First-principles data

Within HSE06 ΔSCF on r2SCAN+rVV10 geometries, a Br atom (bonded to Si; Br-Si 2.40 Å; one of 2 alike) of intact adsorbed SiBr4 on amorphous Al$_2$O$_3$ bearing 7.2 OH groups per square nanometer (adsorbed at a surface density of 0.90 × 10¹⁴ per cm²) (remark: its lab check passed, but had no case like this; one small patch, and a learned potential made the glass; the surface is metastable, as it has a lower form; at best metastable, as a reacted form is lower) is found to have a Br 3d5/2 BE (vs. E$_{vac}$ of the adsorbate-free surface, one-point calibration to experiment) of 73.87 eV.
the aqueous cleavage of the Al-O bond of Al(OH)F(H2O)-OAl(OH)2(H2O) (a cluster model of Al2O3) by H3PO4 (3 further explicit waters, etchant at 1 mol/L, a path on which the metal first binds the new group) was studied in ωB97M-V/SMD//B3LYP-D4 (remark: this method missed its lab check; includes the metal's uptake of water; the metal may hold too few waters; forms with a further bridge, which can be much lower, were left out), where its electronic energy of the reactant complex relative to the isolated reactants equals -102.1 kJ/mol, its electronic energy of the Al–O bond-forming first transition state with respect to the separated reactants equals -82.5 kJ/mol, its electronic energy change from separated reactants to the intermediate in which the metal has gained a ligand other than water and the bond is still intact equals -148.3 kJ/mol, its ΔE(TS2, Al–O cleavage + H transfer) vs. separated reactants equals -89.6 kJ/mol and its relative electronic energy of the product complex (separated reactants set to zero) equals -104.5 kJ/mol.
the reaction Mo(PhEt)* → Mo* + PhEt* on Mo(111) (PhEt: ethylbenzene) was studied in rev-vdW-DF2 (remark: this method missed its lab check; no saddle, as the path falls straight to the products), where its forward barrier on the proposed reaction coordinate, measured from the adsorbed reactant equals 0.66 eV.
the gas-phase dissociative electron attachment e⁻ + AlMe2(OSiH3) → AlMe2⁻ + SiH3O was studied in CCSD(T)//ωB97X-D3(BJ) (remark: not checked against measurements), where its thermodynamic energy threshold E$_{thr}$ at 0 K equals 5.03 eV.
Within transition-state theory on r2SCAN+rVV10, the reaction Si-O + H2O → Si-OH + H-O of one molecule with one Si-O bond in a-Hf$_2$Si$_2$O$_5$N$_2$ (one representative site, d(Si–O) = 1.59 Å, ∠Si–O–Si = 171°, attacked Si bound to 3 O + 1 N, leaving O to 2 Si) (remark: not checked against measurements; a learned potential made the glass; other bonds change too; may be several orders of magnitude too high; the search is unsure in glasses with a metal; the highest of 2 saddles; includes the molecule's move from another atom, where it may react more easily; rough, as the saddle's unstable mode wasn't resolved; the attacked bond doesn't fully break; a higher saddle may lie on the way; no tunnelling or back reaction) is found to have a log10(k/s⁻¹) at 25 °C, with the molecule already next to the bond of -34.4.
Within HSE06-D3(BJ)//r2SCAN+rVV10, the reaction O-H* + O-Hf(NEtMe)3* → (O)2Hf(NEtMe)2* + HNEtMe (later ligand exchange; following O-H* + Hf(NEtMe)4 → O-Hf(NEtMe)3* + HNEtMe; the grafted Hf is bonded to two O and one OH of the surface) on hydroxylated monoclinic ZrO$_2$(001) surface with a bridging OH density of 7.5 nm⁻² (slab model with a 1.07 nm² lateral cell) (remark: r2SCAN+rVV10 missed its lab check on barriers) is found to have an activation barrier of 0.39 eV, a backward barrier from the adsorbed products of 1.32 eV and a ΔE‡_overall, largest rise from any state to a subsequent one, desorption step included of 1.32 eV.
Within ωB97M-V/SMD//B3LYP-D4 with 12 explicit outer waters, the reaction [Co(H$_2$O)$_6$]²⁺ + C$_5$H$_{10}$NO$_2$S⁻ ⇌ [Co(C$_5$H$_{10}$NO$_2$S)(H$_2$O)$_3$]⁺ + 3 H$_2$O in aqueous solution (ligand, in any protonation state: L-methioninate) (remark: this method missed its lab check; the method's mean absolute error on like measurements is 1.8 log units) is found to have a log₁₀ K$_{bind}$ (25 °C) of 9.6 and a standard free energy of reaction (ΔG°_r, 25 °C) of -54.7 kJ/mol.
Within DFT-PBEsol, the (411) twin boundary of C11b-WSi$_2$ (remark: not checked against measurements) is found to have a specific grain boundary energy of 2.018 J/m².
the CHCHC(CC)CHCHCC + O → CCHC(CC)CHCHCC + OH reaction with all species adsorbed on Ru(0001) was studied in rev-vdW-DF2 (remark: not checked against measurements), where its Δ$_r$E for separately adsorbed species equals 0.42 eV.
Within PW6B95-D3(BJ)//ωB97X-D3(BJ), an intermediate formed when Ni(CH$_2$CHCH$_2$)$_2$ undergoes gas-phase ligand exchange with BH$_3$ to yield NiH(CH$_2$CHCH$_2$) and BH$_2$CH$_2$CHCH$_2$ (2S+1 = 1, both reactant-side and product-side bonds present) (remark: not checked against measurements) is found to have an enthalpy minus the summed enthalpies of the isolated reactants, all at 298 K of -109.8 kJ/mol.
Within ωB97X-D3(BJ), gaseous Hf(NMe2)2(OEt)⁻ (singlet, anion of: bis(dimethylamido)(ethoxo)hafnium) is found to have a shortest center-to-ligand Hf-N distance of 2.077 Å, a longest Hf–N distance from the central atom to a ligand of 2.088 Å, a distance between Hf and O of 1.958 Å, an angle between two Hf–N bonds of 107 degrees, a smallest N–Hf–O bond angle of 113 degrees and a largest ∠N–Hf–O of 138 degrees.
Within DFT-PBEsol, manganese grain boundary diffusion in fcc copper at the Σ9 (221)[1$\bar{1}$0] symmetric tilt GB (remark: the same calculation in r2SCAN missed its lab check) is found to have an E$_a$ along [1$\bar{1}$0], with any defect formation energy included of 1.10 eV and an E$_a$ along [11$\bar{4}$], with any defect formation energy included of 1.14 eV.
SiCl$_4$ adsorbate on a clean GaP(110) substrate (undissociated, 0.80 molecules/nm²) was studied in r2SCAN+rVV10 (remark: at best metastable, as a reacted form is lower in r2SCAN+rVV10), where its surface deformation energy equals 0.02 eV, its adsorbate contribution to the deformation energy equals 0.02 eV, its ΔE$_{int}$ of the deformed adsorbate and slab equals -0.54 eV, its nonlocal dispersion component of E$_{ads}$ equals -0.33 eV, its adsorption ΔZPE equals 0.01 eV and its highest harmonic wavenumber of the adsorbate equals 621 cm-1.
Within LAK on r2SCAN geometries, an In atom (bonded to 6 O; to 5 O without the defect; 2.73 Å from the defect) at interstitial H (charge +1; as a hydroxyl; nearest metals Zn at 2.4 Å, In at 2.7 Å, Ga at 2.8 Å, In at 2.8 Å and Zn at 3.0 Å) in amorphous In-Ga-Zn oxide (In:Ga:Zn = 5:1:3) (remark: such values missed their lab check, which had only other elements; a learned potential made the glass) is found to have a QCC C_Q for In-115 of -206 MHz.
an extra Sb atom in organosilicate glass (SiCOH) with one methyl group to each Si (charge +1, Fermi level at mid-gap, mean over cells' lowest sites) was studied in r2SCAN+rVV10 on r2SCAN geometries (remark: not checked against measurements; the glass is a bond-switching model), where its dissolution energy relative to bulk Sb equals 2.89 eV and its insertion energy relative to an isolated Sb atom equals 0.10 eV.
Within HSE06 on r2SCAN geometries, an O atom (neighbours In at 2.04 Å (which has 4 O), In at 2.12 Å (5 O), In at 2.22 Å (6 O); 2.57 Å from the defect) at an O vacancy (charge +1; the missing O was bonded to 3 In and 1 Ga; nearest metals Ga at 1.9 Å, In at 2.1 Å, In at 2.4 Å, In at 2.5 Å and In at 3.7 Å) in amorphous indium gallium oxide with an atomic In:Ga ratio of 3:1 (remark: not checked against measurements; a learned potential made the glass; this form is never the stable one in HSE06) is found to have a ¹⁷O Fermi contact term of -53.8 MHz, an oxygen-17 principal hyperfine parameter A of smallest magnitude of -40.9 MHz, a ¹⁷O HFC tensor principal value of intermediate magnitude of -41.3 MHz and a largest-magnitude principal value of the ¹⁷O hyperfine tensor of -79.1 MHz.